| compound | case | method | remark | binding energy E$_b$ of the zirconium 3d5/2 level with respect to the vacuum level of the surface without adsorbates (calibrated to one measured line) [eV] |
|---|---|---|---|---|
| bare monoclinic ZrO2(-111) | Zr atom (bonded to 4 N, and to 2 O of the surface) of intact adsorbed Zr(NMe2)4, coverage 0.75 per nm² | r2SCAN ΔSCF on r2SCAN+rVV10 geometries | its lab check passed, but had no case like this; its calibration, in a metal, may not carry over; at best metastable, as a reacted form is lower; less sure for a transition metal in a compound | 185.65 |